FeHf₆Ni (space group #12), V(Hf)⁰ (12-fold site), 32-atom supercell, referenced to the pure elements
functional: r2SCAN+rVV10
defect formation energy: 2.96 eV

CoNi₂Pt₂ (space group #160), Oᵢ⁰, 35-atom supercell, referenced to the pure elements
functional: SOGGA
remark: doubtful: it includes the strain energy of another functional's geometry
defect formation energy: 3.14 eV

Pd3Ni5Ge4 (space group Pm), neutral C interstitial, 24-atom cell, from the pure elements
functional: HSE06
remark: doubtful: it includes the strain energy of another functional's geometry
defect formation energy: 2.29 eV

AsIn₄P₂Sb (space group #115), As(P)⁰, 32-atom supercell, referenced to the pure elements
functional: vdW-DF-cx
remark: doubtful: it includes the strain energy of another functional's geometry
defect formation energy: -0.06 eV

Pt₂RhRu₃ (space group #156), Pt(Ru)⁰ (next to 3 Rh and 9 Ru), 54-atom supercell, referenced to the pure elements
functional: PBEsol
defect formation energy: 0.10 eV

Nb₂O₆V (space group #136), Vac(Nb)⁰, 36-atom supercell, referenced to the pure elements
functional: HSE06
remark: not the ground state; doubtful: it includes the strain energy of another functional's geometry
defect formation energy: 4.55 eV

Al₂Ga₄P₃Sb₃ (space group #156), Ga(Al)⁰ (next to 3 P and 1 Sb), 36-atom supercell, referenced to the pure elements
functional: r2SCAN+D3(BJ)
remark: doubtful: it includes the strain energy of another functional's geometry
defect formation energy: 0.35 eV

Y3PtAuAgIn3 (space group P3), neutral In-on-Y antisite, 27-atom cell, from the pure elements
functional: LDA
remark: doubtful: it includes the strain energy of another functional's geometry
defect formation energy: 2.18 eV

SrCaSSe (space group R3m), neutral S vacancy, 28-atom cell, from the pure elements
functional: MACE-MPA-0 (machine-learned potential)
defect formation energy: 4.77 eV

Sn2GeSi (space group Ama2), neutral Ge interstitial, 32-atom cell, from the pure elements
functional: HSE06
remark: doubtful: it includes the strain energy of another functional's geometry
defect formation energy: 2.05 eV

As₃Ga₅InP₃ (space group #25), P(Ga)⁰ (next to 3 As and 1 P), 24-atom supercell, referenced to the pure elements
functional: HSE06
remark: doubtful: it includes the strain energy of another functional's geometry
defect formation energy: 3.11 eV

Ba2MgB2S6 (space group C2/m), neutral Ba interstitial, 33-atom cell, from the pure elements
functional: r2SCAN+D4
defect formation energy: -0.64 eV

Sr3Cu2Sn7 (space group P2/m), neutral Cu vacancy, 24-atom cell, from the pure elements
functional: PET-MAD-S 1.6 (machine-learned potential)
defect formation energy: 0.30 eV

Ti2VC (space group P63/mmc), neutral C vacancy, 32-atom cell, from the pure elements
functional: LDA
remark: doubtful: it includes the strain energy of another functional's geometry
defect formation energy: 1.95 eV

BiGe₂Y₂ (space group #127), Y(Bi)⁰, 30-atom supercell, referenced to the pure elements
functional: r2SCAN+rVV10+SOC
defect formation energy: -1.53 eV

Mg₂Pb₂Se₃Te (space group #1), V(Mg)⁰ (next to 5 Se and 1 Te), 32-atom supercell, referenced to the pure elements
functional: r2SCAN+SOC
remark: doubtful: it includes the strain energy of another functional's geometry
defect formation energy: 3.16 eV

tetragonal OSZr, V(O)⁰, 24-atom supercell, referenced to the pure elements
functional: MS-B86bl
remark: doubtful: it includes the strain energy of another functional's geometry
defect formation energy: 4.25 eV

H₃LiO₆Se₂ (space group #7), V(O)⁰ (site 3 of 6), 48-atom supercell, referenced to the pure elements
functional: PBEsol
defect formation energy: 2.37 eV

Al₂GaN₅Sc₂ (space group #44), V(Ga)⁰, 50-atom supercell, referenced to the pure elements
functional: PET-OMat-S (machine-learned potential)
defect formation energy: 6.89 eV

AgGeLaTe₃ (space group #11), Ge(Te)⁰ (next to 1 Ag, 2 Ge and 3 La), 24-atom supercell, referenced to the pure elements
functional: MS-PBEl
remark: doubtful: it includes the strain energy of another functional's geometry
defect formation energy: 2.44 eV

Ta₃W₂ (space group #139), Ta(W)⁰, in the tungsten-rich limit, using a cell of 25 atoms
functional: PET-OMat-S (machine-learned potential)
defect formation energy: 0.42 eV

Ge₅Sn (space group #156), Sn(Ge)⁰ (site 5 of 10), in the tin-rich limit, using a cell of 48 atoms
functional: HSE06
remark: doubtful: it includes the strain energy of another functional's geometry
defect formation energy: 0.22 eV

MgGeNb2O8 (space group Cm), neutral Mg interstitial, 36-atom cell, from the pure elements
functional: HSE06
defect formation energy: -0.12 eV

Na3AlAs2 (space group Ibam), neutral Al vacancy, 48-atom cell, from the pure elements
functional: r²SCAN
defect formation energy: 3.80 eV